Calculated properties

Q: What does PBE0@PBE give for an orthorhombic ordered Ge0.5Si0.5O2(1 1 0) slab [C222_1, orthorhombic] (5.0 Å thick layer)?
A: The VBM depth below vacuum is 10.21 eV.

Q: What does rev-vdW-DF2 give for an ilmenite LiNbO3(10-11) slab (13.0 Å thick layer)?
A: The electron affinity (EA) is 4.05 eV.
When LiNbO3 (R3c) is measured, the electron affinity is 1.5 eV.

Task: estimate the PBE result for a rhombohedral CoCu(11-20) slab [R-3m, rhombohedral] (4.9 Å thick layer).
Answer: density of states within about 0.2 eV of the Fermi energy 0.982 states/eV per atom, near-E_F spin polarization -61.78 % and maximum atom-resolved spin moment 1.808 μ_B

Q: What does PBE give for an α-PbO2-type SnO2(0 0 1) slab [Pbcn, orthorhombic] (7.9 Å thick layer)?
A: The electron affinity (EA) is 6.68 eV.
Measurements on SnO2 (P42/mnm) find an electron affinity of 4.9 eV.

Task: estimate the PBEsol result for a hexagonal ScGa3C3(11-20) slab [P-6m2, hexagonal] (8.6 Å thick layer).
Answer: VBM depth below vacuum 4.00 eV

Q: What does PBE+D3(BJ) give for a trigonal GaAlPSb(11-20) slab [P3m1, trigonal] (8.2 Å thick layer)?
A: The calculated E_g is 1.23 eV.

Task: estimate the MACE-MPA-0 (machine-learned potential) result for rhombohedral ScInO3 [R3c, rhombohedral].
Answer: wavenumber of the lowest-lying optical phonon at the Brillouin zone centre (negative if imaginary) 135.2 1/cm

Task: estimate the PBEsol result for a rhombohedral GaInO3(0001) slab [R-3, rhombohedral] (18.8 Å thick layer).
Answer: VBM depth below vacuum 6.23 eV

Q: What does LDA give for the (11-20) surface of InAlPSb [R3m] (8.4 Å film)?
A: The mean nearest-neighbour distance is 2.484 Å, the slab thickness between the outermost nuclei is 7.622 Å and the smallest interatomic separation is 2.345 Å.

Task: estimate the HSE06@PBE result for a monoclinic Mg2Zn4S3Te3(0 1 0) slab [Cm, monoclinic] (18.5 Å thick layer).
Answer: VBM depth below vacuum 5.76 eV

Q: What does PBEsol give for rhombohedral MgZnSnGeO6 [R3, rhombohedral]?
A: The average high-frequency dielectric constant is 4.165, the orientationally averaged refractive index in the long-wavelength limit is 2.041 and the optical anisotropy Δn (n_e − n_o) is -0.084.

Task: estimate the PBE result for neutral hydrogen at an interstitial site (H_{i}) in elpasolite Cs2NaYF6 [Fm-3m, cubic] (periodic cell with 30 atoms).
Answer: maximum host-atom displacement 1.056 Å